{"compound": "SiC", "space_group": "P63mc", "system": "P on Si's site at the double Shockley stacking fault (6,2) on (0001), 4H polytype, Zhdanov numbers counted towards the Si face, charge +1", "method": "PBEsol on rescaled r²SCAN geometries (VASP)", "remark": "not checked against measurements; uncertain by about 0.01 eV from the potential step across the fault", "energy change on moving the guest from a bulk cubic site on its lower-energy side of the polar fault to the site nearest the fault plane (negative if bound) [eV]": 0.100, "energy change on moving the guest from a bulk cubic site on its lower-energy side of the polar fault to the lowest-energy site near the fault (negative if bound) [eV]": 0.038}